DFT results

## single As-for-Ni substitution 4.0 Å under the mixed Ni–Si termination of NiSi(111), lattice parameters b < a < c
RPBE on rescaled rev-vdW-DF2 geometries results
remark: the same calculation in rev-vdW-DF2 missed its lab check on pure metals; metastable, as a structure with a displaced host atom lies over 1 eV lower
substitution energy (As taken from gaseous AsH3 minus 3/2 H2, Ni returned to ferromagnetic solid Ni): 2.81 eV

## single Mn-for-Ru substitution in the uppermost atomic plane of Ru(0001)
RPBE on rescaled rev-vdW-DF2 geometries results
remark: the same calculation in rev-vdW-DF2 missed its lab check on pure metals
substitution energy (Mn taken from a free Mn atom, Ru returned to solid Ru): -3.50 eV
segregation energy (from the like site 4.2 Å deep, negative if this site is favored): -0.31 eV

## Mg in place of one Al atom 5.4 Å below the Al-terminated Al3Ti(110) surface
r2SCAN+rVV10 on rescaled rev-vdW-DF2 geometries results
remark: the same calculation in rev-vdW-DF2 missed its lab check on pure metals
substitution energy (Mg taken from solid Mg, Al returned to solid Al): 1.21 eV

## single N-for-Al substitution 4.2 Å under the mixed Al–Ru termination of RuAl(110), N moves off-site on relaxation
RPBE on rescaled rev-vdW-DF2 geometries results
remark: the same calculation in rev-vdW-DF2 missed its lab check on pure metals
substitution energy (N taken from gaseous NH3 minus 3/2 H2, Al returned to solid Al): 4.84 eV

## Sb-doped Cu(110) (one substitutional dopant, site 3.7 Å below the surface)
BEEF-vdW on rescaled rev-vdW-DF2 geometries results
remark: the same calculation in rev-vdW-DF2 missed its lab check on pure metals
substitution energy (Sb taken from gaseous SbH3 minus 3/2 H2, Cu returned to solid Cu): -0.73 eV

## Si/Ti-terminated C54-TiSi2(131) with one Ti atom at 4.6 Å depth replaced by As, a < b < c setting
BEEF-vdW on rescaled rev-vdW-DF2 geometries results
remark: the same calculation in rev-vdW-DF2 missed its lab check on pure metals
substitution energy (As taken from gaseous AsH3 minus 3/2 H2, Ti returned to solid Ti): 3.40 eV

## Si-terminated ZrSi2(021) slab with Cu substituted at one Si site 0.4 Å below the surface, axes c < a < b, Cu relaxes off the site
rev-vdW-DF2 results
remark: this method missed its lab check on pure metals
substitution energy (Cu taken from solid Cu, Si returned to solid Si): 0.15 eV
segregation energy (from the like site 5.3 Å deep, negative if this site is favored): -0.86 eV

## one substitutional gallium atom on the molybdenum sublattice 2.3 Å beneath the Mo/Si-terminated (110) facet of tetragonal-phase MoSi2
r2SCAN+rVV10 on rescaled rev-vdW-DF2 geometries results
remark: the same calculation in rev-vdW-DF2 missed its lab check on pure metals
substitution energy (Ga taken from gaseous GaH3 minus 3/2 H2, Mo returned to solid Mo): 2.40 eV
segregation energy (from the like site 4.6 Å deep, negative if this site is favored): -0.56 eV